Q: What does DFT (r2SCAN) give for AgGa8Al5 in I-4?
A: The interband contribution to ε$_{2}$ at 3 eV is 14 and the interband contribution to ε$_{2}$ at 5 eV is 2.6.

Q: What does DFT (r2SCAN) give for Al$_{4}$InAu$_{3}$Ca$_{2}$ in P-4m2?
A: The interband contribution to ε$_{2}$ at 3 eV is 9.7 and the interband contribution to ε$_{2}$ at 5 eV is 5.0.

Q: What does DFT (r2SCAN) give for Rh$_{6}$MgGeAs$_{3}$ in P-6m2?
A: The interband contribution to ε$_{2}$ at 0.5 eV is 51, the interband contribution to ε$_{2}$ at 0.75 eV is 38, the interband contribution to ε$_{2}$ at 1 eV is 32, the interband contribution to ε$_{2}$ at 1.25 eV is 27, the interband contribution to ε$_{2}$ at 1.5 eV is 23 and the interband contribution to ε$_{2}$ at 2 eV is 19.

Task: estimate the DFT (r2SCAN) result for Rh$_{2}$SrP$_{2}$ in I4/mmm.
Answer: interband contribution to ε$_{2}$ at 0.5 eV 35, interband contribution to ε$_{2}$ at 0.75 eV 21, interband contribution to ε$_{2}$ at 1 eV 17, interband contribution to ε$_{2}$ at 1.25 eV 15, interband contribution to ε$_{2}$ at 1.5 eV 12 and interband contribution to ε$_{2}$ at 2 eV 11

Q: What does DFT (r2SCAN) give for ScTiTa2C4 in P2/m?
A: The interband contribution to ε$_{2}$ at 3 eV is 14 and the interband contribution to ε$_{2}$ at 5 eV is 11.

Q: What does DFT (r2SCAN) give for Zn$_{11}$NiSc in C2/m?
A: The interband contribution to ε$_{2}$ at 3 eV is 22 and the interband contribution to ε$_{2}$ at 5 eV is 6.3.

Q: What does DFT (r2SCAN) give for Hf2S3 in R-3?
A: The interband contribution to ε$_{2}$ at 3 eV is 2.6 and the interband contribution to ε$_{2}$ at 5 eV is 5.7.

Q: What does DFT (r2SCAN) give for TiZn in Pmma?
A: The interband contribution to ε$_{2}$ at 0.5 eV is 43, the interband contribution to ε$_{2}$ at 0.75 eV is 25, the interband contribution to ε$_{2}$ at 1 eV is 22, the interband contribution to ε$_{2}$ at 1.25 eV is 23, the interband contribution to ε$_{2}$ at 1.5 eV is 24 and the interband contribution to ε$_{2}$ at 2 eV is 25.

Task: estimate the DFT (r2SCAN) result for ZnAuLaSr in P4mm.
Answer: interband contribution to ε$_{2}$ at 3 eV 4.7 and interband contribution to ε$_{2}$ at 5 eV 5.4

Task: estimate the DFT (r2SCAN) result for Nb3V8Sn in P3m1.
Answer: interband contribution to ε$_{2}$ at 0.5 eV 116, interband contribution to ε$_{2}$ at 0.75 eV 66, interband contribution to ε$_{2}$ at 1 eV 53, interband contribution to ε$_{2}$ at 1.25 eV 46, interband contribution to ε$_{2}$ at 1.5 eV 36 and interband contribution to ε$_{2}$ at 2 eV 29

Q: What does DFT (r2SCAN) give for Al$_{4}$Au$_{3}$MgLa$_{2}$ in P-4m2?
A: The interband contribution to ε$_{2}$ at 3 eV is 10 and the interband contribution to ε$_{2}$ at 5 eV is 8.6.

Q: What does DFT (r2SCAN) give for Au$_{3}$Mg$_{2}$Ca$_{3}$ in P6$_{3}$/mcm?
A: The interband contribution to ε$_{2}$ at 0.5 eV is 70, the interband contribution to ε$_{2}$ at 0.75 eV is 35, the interband contribution to ε$_{2}$ at 1 eV is 35, the interband contribution to ε$_{2}$ at 1.25 eV is 32, the interband contribution to ε$_{2}$ at 1.5 eV is 21 and the interband contribution to ε$_{2}$ at 2 eV is 13.

Task: estimate the r2SCAN+rVV10 result for NbS3 in P21/m.
Answer: interband contribution to ε$_{2}$ at 3 eV 4.6 and interband contribution to ε$_{2}$ at 5 eV 15

Q: What does DFT (r2SCAN) give for GaSc$_{4}$O in Cmcm?
A: The interband contribution to ε$_{2}$ at 3 eV is 11 and the interband contribution to ε$_{2}$ at 5 eV is 8.6.

Q: What does DFT (r2SCAN) give for PdNiNb$_{2}$ in P4/mmm?
A: The interband contribution to ε$_{2}$ at 0.5 eV is 52, the interband contribution to ε$_{2}$ at 0.75 eV is 49, the interband contribution to ε$_{2}$ at 1 eV is 49, the interband contribution to ε$_{2}$ at 1.25 eV is 46, the interband contribution to ε$_{2}$ at 1.5 eV is 40 and the interband contribution to ε$_{2}$ at 2 eV is 20.

Q: What does DFT (r2SCAN) give for Ta$_{3}$C$_{2}$ in R-3c?
A: The interband contribution to ε$_{2}$ at 3 eV is 14 and the interband contribution to ε$_{2}$ at 5 eV is 11.

Task: estimate the DFT (r2SCAN) result for Ru$_{4}$TiSc$_{3}$ in P4/mmm.
Answer: interband contribution to ε$_{2}$ at 0.5 eV 39, interband contribution to ε$_{2}$ at 0.75 eV 17, interband contribution to ε$_{2}$ at 1 eV 5.5, interband contribution to ε$_{2}$ at 1.25 eV 3.5, interband contribution to ε$_{2}$ at 1.5 eV 6.9 and interband contribution to ε$_{2}$ at 2 eV 17

Task: estimate the DFT (r2SCAN) result for Ir$_{5}$TiMg$_{2}$Si$_{2}$ in P4/mbm.
Answer: interband contribution to ε$_{2}$ at 0.5 eV 72, interband contribution to ε$_{2}$ at 0.75 eV 35, interband contribution to ε$_{2}$ at 1 eV 21, interband contribution to ε$_{2}$ at 1.25 eV 17, interband contribution to ε$_{2}$ at 1.5 eV 16 and interband contribution to ε$_{2}$ at 2 eV 19

Task: estimate the DFT (r2SCAN) result for Sn$_{2}$InSr in P4/mmm.
Answer: interband contribution to ε$_{2}$ at 3 eV 11 and interband contribution to ε$_{2}$ at 5 eV 3.8

Q: What does DFT (r2SCAN) give for Al$_{9}$Ni$_{3}$Mg in C2/m?
A: The interband contribution to ε$_{2}$ at 3 eV is 18 and the interband contribution to ε$_{2}$ at 5 eV is 7.1.

Task: estimate the DFT (r2SCAN) result for Sc$_{10}$Ge$_{4}$N$_{3}$ in I4/mmm.
Answer: interband contribution to ε$_{2}$ at 3 eV 11 and interband contribution to ε$_{2}$ at 5 eV 9.5

Task: estimate the DFT (r2SCAN) result for Ni$_{9}$Ti$_{2}$Hf in P4/mmm.
Answer: interband contribution to ε$_{2}$ at 3 eV 25 and interband contribution to ε$_{2}$ at 5 eV 7.2

Q: What does DFT (r2SCAN) give for AuAg$_{2}$Ba$_{2}$ in C2/m?
A: The interband contribution to ε$_{2}$ at 3 eV is 4.8 and the interband contribution to ε$_{2}$ at 5 eV is 4.0.

Q: What does DFT (r2SCAN) give for PdCa$_{2}$N in Cmcm?
A: The interband contribution to ε$_{2}$ at 3 eV is 6.3 and the interband contribution to ε$_{2}$ at 5 eV is 3.1.

Task: estimate the r2SCAN+rVV10 result for Bi$_{5}$Mg$_{7}$ in C2/m.
Answer: interband contribution to ε$_{2}$ at 0.5 eV 3.6, interband contribution to ε$_{2}$ at 0.75 eV 3.0, interband contribution to ε$_{2}$ at 1 eV 2.6, interband contribution to ε$_{2}$ at 1.25 eV 3.3, interband contribution to ε$_{2}$ at 1.5 eV 5.1 and interband contribution to ε$_{2}$ at 2 eV 8.7

Task: estimate the DFT (r2SCAN) result for Ca$_{2}$SrGeO in P4/mmm.
Answer: interband contribution to ε$_{2}$ at 3 eV 11 and interband contribution to ε$_{2}$ at 5 eV 4.8

Task: estimate the DFT (r2SCAN) result for In$_{3}$Pt$_{2}$MgBa$_{2}$ in Cm.
Answer: interband contribution to ε$_{2}$ at 0.5 eV 62, interband contribution to ε$_{2}$ at 0.75 eV 40, interband contribution to ε$_{2}$ at 1 eV 30, interband contribution to ε$_{2}$ at 1.25 eV 22, interband contribution to ε$_{2}$ at 1.5 eV 19 and interband contribution to ε$_{2}$ at 2 eV 14

Task: estimate the DFT (r2SCAN) result for B2 ZrCo in Pm-3m.
Answer: interband contribution to ε$_{2}$ at 3 eV 18 and interband contribution to ε$_{2}$ at 5 eV 12

Q: What does DFT (r2SCAN) give for Sc3Ru2Si4 in C2/m?
A: The interband contribution to ε$_{2}$ at 3 eV is 13 and the interband contribution to ε$_{2}$ at 5 eV is 9.4.

Task: estimate the DFT (r2SCAN) result for La2Zn3Al6 in P-62m.
Answer: interband contribution to ε$_{2}$ at 3 eV 19 and interband contribution to ε$_{2}$ at 5 eV 6.6

Q: What does DFT (r2SCAN) give for Sn$_{2}$Ga$_{3}$Mg$_{8}$ in Cmmm?
A: The interband contribution to ε$_{2}$ at 3 eV is 20 and the interband contribution to ε$_{2}$ at 5 eV is 2.9.

Q: What does r2SCAN+rVV10 give for Bi$_{4}$As$_{3}$Se in Pm?
A: The interband contribution to ε$_{2}$ at 0.5 eV is 70, the interband contribution to ε$_{2}$ at 0.75 eV is 45, the interband contribution to ε$_{2}$ at 1 eV is 38, the interband contribution to ε$_{2}$ at 1.25 eV is 45, the interband contribution to ε$_{2}$ at 1.5 eV is 58 and the interband contribution to ε$_{2}$ at 2 eV is 48.